r2SCAN+D4 gives monoclinic PCl9 [C2] a net magnetization of 0.00 μB per atom.
DFT (PBE) gives tetragonal NiSrBN [P4/nmm] a net magnetization of 0.00 μB per atom.
DFT (r2SCAN) predicts that rhombohedral europium magnesium aluminum oxide (EuMgAlO4) [R3m] (remark: the magnetic order is undecided) has a net magnetization of 0.86 μB per atom.
DFT (PBE) gives tetragonal nickel aluminum silicide (Ni5Al3Si2) [I4/m] a net magnetization of 0.00 μB per atom.